Computed values

a free-standing (001) film of 6 cation layers cut from antipolar orthorhombic (Pbca) HfO2, indexed on a 10.0 × 5.2 × 5.0 Å cell, with 2 × (O replaced by NH) on each face per 52 Å² cell / r2SCAN+rVV10 (remark: not checked against measurements) / interlayer spacing between cation layers 1 and 2 (numbered from the surface, averaged over both faces): 2.227 Å / interlayer spacing between cation layers 2 and 3 (numbered from the surface, averaged over both faces): 2.568 Å / interlayer spacing between cation layers 3 and 4 (numbered from the surface, averaged over both faces): 2.514 Å
a free-standing (001) film of 5 cation layers cut from tetragonal (P42/nmc) Hf0.5Zr0.5O2, indexed on a 3.6 × 3.6 × 5.2 Å cell, Hf and Zr in alternate planes, bare / r2SCAN+rVV10 (remark: not checked against measurements) / interlayer spacing between cation layers 1 and 2 (numbered from the surface, averaged over both faces): 2.638 Å / interlayer spacing between cation layers 2 and 3 (numbered from the surface, averaged over both faces): 2.619 Å
freestanding ZrO$_{2}$ membrane with (-101) faces and 8 cation layers, derived from the monoclinic P21/c polymorph, 1 O adsorbed as peroxide per 35 Å² cell on each surface / r2SCAN+rVV10 (remark: not checked against measurements) / d_1,2 (cation layers numbered from the higher-E$_{vac}$ surface): 1.844 Å / d_2,3 (cation layers numbered from the higher-E$_{vac}$ surface): 2.038 Å / d_3,4 (cation layers numbered from the higher-E$_{vac}$ surface): 1.998 Å / d_4,5 (cation layers numbered from the higher-E$_{vac}$ surface): 1.969 Å / d_5,6 (cation layers numbered from the higher-E$_{vac}$ surface): 2.002 Å / d_6,7 (cation layers numbered from the higher-E$_{vac}$ surface): 1.973 Å